Simulation summary

r²SCAN run on cubic Sc₆In₂N in #225, Inᵢ (q = 0), 36-atom supercell finished: density of states N(E) averaged over approximately E_F ± 0.4 eV = 0.867 states/eV per atom
PBEsol run on tetragonal BaMg₆Al₂ in #123, Sn_Mg (12-fold site), on 1 of 48 sublattice sites finished: density of states N(E) averaged over approximately E_F ± 0.4 eV = 0.442 states/eV per atom
vdW-DF-cx run on rhombohedral ordered Sn₀.₁₂₅Ge₀.₇₅Si₀.₁₂₅ in #146 finished: density of states N(E) averaged over approximately E_F ± 0.4 eV = 0.179 states/eV per atom
HSE06 run on hexagonal NpIrSn in #189 finished: density of states N(E) averaged over approximately E_F ± 0.4 eV = 0.368 states/eV per atom, spin polarization near the Fermi level = 56.52 %, maximum local spin moment = 3.119 μ_B
HSE06 run on Zr in Fm-3m, neutral Zr vacancy, 27-atom cell finished: density of states N(E) averaged over approximately E_F ± 0.4 eV = 1.125 states/eV per atom
r²SCAN run on AlB2-type CrB2 in P6/mmm, Sn substituting for Cr, 12.5% Sn finished: density of states N(E) averaged over approximately E_F ± 0.4 eV = 0.319 states/eV per atom, spin polarization near the Fermi level = 44.32 %, total magnetization of the cell = 14.95 μ_B, maximum local spin moment = 2.365 μ_B
HSE06 run on Sr2MgAu3Ga4 in P-4m2, neutral Mg interstitial, 30-atom cell finished: density of states N(E) averaged over approximately E_F ± 0.4 eV = 0.387 states/eV per atom
PBEsol run on La2BiO2 in I4/mmm finished: density of states N(E) averaged over approximately E_F ± 0.4 eV = 0.164 states/eV per atom
HSE06+D3(BJ) run on hexagonal HfTe₂ in #186, Ta_Hf, on 1 of 8 sublattice sites (remark: doubtful) finished: density of states N(E) averaged over approximately E_F ± 0.4 eV = 0.213 states/eV per atom
AM05 run on tetragonal Pt₉InSn₂ in #123 finished: density of states N(E) averaged over approximately E_F ± 0.4 eV = 0.458 states/eV per atom
HSE06 run on tetragonal La₂Pd₄NiSb₃ in #115 finished: density of states N(E) averaged over approximately E_F ± 0.4 eV = 0.456 states/eV per atom
LDA run on trigonal LiBa₃Nb₂O₉ in #164 finished: density of states N(E) averaged over approximately E_F ± 0.4 eV = 0.672 states/eV per atom
HISS run on monoclinic Zr₃Ta₅C₈ in #8, Oᵢ (q = 0), 48-atom supercell finished: density of states N(E) averaged over approximately E_F ± 0.4 eV = 0.202 states/eV per atom
optB88-vdW run on orthorhombic Ru₅Pt₃ in #35, Vac_Pt (q = 0) (site 2 of 2), 32-atom supercell finished: density of states N(E) averaged over approximately E_F ± 0.4 eV = 1.176 states/eV per atom
MVS run on Ta3NbMoS10 in Cm, Cl substituting for S (site 7 of 10), 1 in 30 (remark: doubtful: the average over energy may be far from the value at the Fermi level itself, and can even change the other way) finished: density of states N(E) averaged over approximately E_F ± 0.4 eV = 0.493 states/eV per atom
PBEsol run on Nb4Mo5 in I4/mmm, Hf substituting for Nb, 1 in 12 finished: density of states N(E) averaged over approximately E_F ± 0.4 eV = 0.622 states/eV per atom